Computed values

densified amorphous SiO2, one N2 molecule, at one cell's bottleneck, in a ring of 8 Si and 8 O atoms, centred 1.66 Å from the nearest atom of the undisturbed glass, closest contact N to O 2.49 Å, at the transition state
functional: r2SCAN+rVV10
remark: the glass is a bond-switching model
net charge of the molecule from Bader analysis: -0.04 e
length of the intramolecular bond (r<sub>intra</sub>): 1.113 Å
largest single-atom displacement of the glass network: 1.02 Å
strain energy stored in the glass: 0.82 eV
residual strain energy after gas removal: 0.08 eV

gaseous Mo(allyl)2, name: bis(allyl)molybdenum
functional: binary-encounter-Bethe (BEB) theory on Hartree-Fock orbitals with an ωB97M-V threshold
remark: not checked against measurements; Hartree-Fock's electronic state may differ from DFT's; a ground state's spin is unsure
maximum total EI cross section: 21.1 Å²
electron energy at the ionization cross section maximum: 70 eV